melt-quenched amorphous InGaZnO4 (quench rate 3 K/ps), O atom (bonded to 1 In and 2 Ga; 2.98 Å from the defect) at an O vacancy holding one H (charge -1; as H on metal; the missing O was bonded to 2 In, 1 Ga and 1 Zn; nearest metals In at 1.3 Å, In at 2.1 Å, Ga at 2.3 Å, Zn at 2.7 Å and Ga at 3.4 Å)
functional: HSE06 on r2SCAN geometries
remark: such values missed their lab check; a learned potential made the glass; metals trap two of the electrons, and in HSE06 such forms are almost never as stable as charge +1
nuclear quadrupole coupling constant C_Q of ¹⁷O: 4.02 MHz